Calculated properties

Crystal  Case  Functional  Remark  Passivation reaction energy (exothermic negative), chemical potentials from N2 and O2 molecules, Fermi level at midgap of amorphous In2O3 [eV]
V_O plus 2 N replacing 2 neighboring O, near the a-HfO2/a-In2O3 heterointerface  5.4 Å into the amorphous HfO2 from interface 1  HSE06  one site in one model; a nearby site is lower; a lower state of another sort isn't counted; a lower structure may be missing; involves a charge at which two N have bonded as N2 or its anion; the defect moves or rebonds away from this site; an unsure charge correction; not checked against measurements  2.13